Computed values

A surface Si atom (bonded to H and 2 Si, and to Al of the adsorbate; 0.2 Å above the adsorbate-free surface's top heavy atom) beside reacted AlHMe2 (inserted into a surface Si-Si bond) on hydrogen-passivated Si(100)-2×1 surface with a single H on every dimer atom (at a coverage of 0.85/nm²) was studied in r2SCAN ΔSCF on r2SCAN+rVV10 geometries (remark: its lab check passed, but had no case like this; other products may be lower), where its core-level Si 2p3/2 binding energy (from the vacuum level of the adsorbate-free surface, calibrated to one measured line) equals 103.62 eV, its core-level Si 2p3/2 binding-energy shift (relative to the substrate's own line) equals -0.23 eV, its initial-state part of the Si 2p3/2 shift (relative to the substrate's own line) equals -0.55 eV and its final-state (screening) part of the Si 2p3/2 shift (relative to the substrate's own line) equals 0.32 eV.